Simulation summary

DyNi₂Ga (#62) / DFT (r2SCAN) / calculated density: 9.23 g/cm3 / energy relative to competing phases: 43 meV/atom / electronic DOS g(EF): 0.63 per eV per atom